First-principles data

At the DFT (PBEsol) level, Cu3Au5In [No. 8] shows a mean distance from Au to its 12 nearest neighbours of 2.825 Å and a mean distance from Cu to its 12 nearest neighbours of 2.800 Å.
According to DFT (PBEsol), MnPd2Au3Ni6 [Pmm2] has a mean distance from Au to its 12 nearest neighbours of 2.676 Å.